DFT results

According to r2SCAN+rVV10, Cu₂Al₂Se₃S (space group No. 5) has an elastic shear modulus of 33 GPa and a Young's modulus of 86 GPa. At the hybrid DFT (HSE06) level, disodium chromate (Na₂CrO₄) (space group No. 63) shows a computed energy gap of 4.28 eV. At the Boltzmann equation in r2SCAN, with Ge's mass set to 118.7 level, pyrochlore lutetium pyrogermanate (space group No. 227) (temperature: 300, mass of: Ge, mass: 118.7) shows an orientation-averaged phonon thermal conductivity at 300 K from the Boltzmann transport equation using r²SCAN and a modified mass for one element of 4.42 W m-1 K-1, a largest eigenvalue of κ_lat (r2SCAN, phonon BTE, T = 300 K, one element's mass altered) of 4.42 W m-1 K-1, a minimum over directions of the lattice thermal conductivity κl at 300 K from r2SCAN Boltzmann transport with mass substitution on one element of 4.42 W m-1 K-1, a lattice thermal conductivity anisotropy κ_max/κ_min at 300 K with one element's mass changed (BTE, r2SCAN) of 1.00, a mean phonon thermal conductivity of the isotopically pure crystal at 300 K from the Boltzmann transport equation in r2SCAN, with the mass of one element altered of 4.45 W m-1 K-1 and a mean relative phonon linewidth at 300 K (BTE, r2SCAN, one element's mass changed) of 2.71 %. At the DFT (r2SCAN) level, a (100)-oriented Ni₂₁Ge₂B₆ surface (space group No. 225) shows a surface energy σ of 2.28 J/m2. According to DFT (r2SCAN), K₂Mg₃SiP₄ (space group No. 21) has a lattice thermal conductivity along the a axis at 300 K from the Boltzmann transport equation with r2SCAN of 2.50 W m-1 K-1, a b-axis lattice thermal conductivity at 300 K from the Boltzmann transport equation with r2SCAN of 0.81 W m-1 K-1, a c-axis phonon thermal conductivity κph at T = 300 K (Boltzmann transport equation, r²SCAN meta-GGA) of 2.50 W m-1 K-1, a phonon mean free path at 50% cumulative lattice thermal conductivity at 300 K (BTE, r2SCAN) of 5.4 nm, an isotopically pure average lattice thermal conductivity at 300 K (r2SCAN, BTE) of 1.97 W m-1 K-1 and a relative weight of four-phonon processes in the scattering of heat-conducting phonons at 300 K (r2SCAN Boltzmann transport) of 16.8 %. According to hybrid DFT (HSE06), AgIn₂SbTe₂ (space group No. 119) has a κL along a at 300 K (HSE06, BTE) of 3.59 W m-1 K-1, a κ_lat along the b axis at 300 K from the phonon Boltzmann equation in HSE06 of 3.59 W m-1 K-1, a lattice thermal conductivity along the c axis at 300 K (BTE, HSE06) of 2.14 W m-1 K-1, a mean free path above which phonons carry half of the heat at 300 K (Boltzmann transport, HSE06) of 82.8 nm, an average lattice thermal conductivity without isotope scattering at 300 K from the Boltzmann transport equation using HSE06 of 3.12 W m-1 K-1 and a HSE06-BTE ratio of four-phonon to total scattering for heat-conducting modes at T = 300 K of 23.8 %. According to DFT (r2SCAN), Mg₂Ni₂Sn (space group No. 127) has a magnetization M of 0.00 μB per atom. According to HSEsol, of the electrons alone, at long wavelengths, Zn₃Al₂Te₆ (space group No. 146) has an optical anisotropy Δn of 0.043 and an index of refraction of 2.686. According to isotropic Eliashberg theory in r2SCAN, La2Rh4Zn3 (space group Cmce) has a Tc from the isotropic Eliashberg equations using r2SCAN with any SOC correction applied of 0.2 K. According to r2SCAN, with HSE06's ε∞, Na₃Nb₄O₁₂ (space group No. 1) has a maximum zone-center phonon frequency with LO-TO splitting of 954 cm-1 and a spectral width with ε′ < 0 between 770 and 1250 cm⁻¹ of 20 cm-1. According to DFT (r2SCAN), Ti4GeN2 (space group Cmcm) has a ξ0 (clean limit, r2SCAN) of 3042 nm, a clean-limit London penetration depth (r2SCAN) of 78 nm, a λep⟨(ħω)²⟩ with the r²SCAN functional of 497 meV² and a logarithmic average phonon frequency ω_log of 30.8 meV. According to r2SCAN+rVV10, V3Te4 (space group C2/m) has an average 400–700 nm optical absorption per particle volume for a small spherical nanoparticle in water of 11.2 μm² per μm³. According to DFT (r2SCAN), BaHo₂PdO₅ (space group No. 127) has a ΔEf of -2.99 eV atom⁻¹. According to r2SCAN+U with independent particles and r2SCAN+U's gap, at 589 nm, inverse spinel NiFe2O4 (space group Imma) has a birefringence at 589 nm (if below the direct band gap) of 0.149 and a sub-direct-gap refractive index n(589 nm) of 2.62. According to Boltzmann equation in r2SCAN+U, lithium nickel vanadate (LiNiVO₄) (space group No. 74) has a relative contribution of phonon coherences to the lattice thermal conductivity at 300 K (BTE, r2SCAN+U) of 5.49 % and a mean relative phonon linewidth at 300 K (r2SCAN+U) of 2.5 %. At the PBEsol against the same mixture relaxed again level, Sc4PtAl (space group F-43m) (compare: mixture) shows an E(compound) − E(competing-phase mixture) in PBEsol of 13 meV atom⁻¹.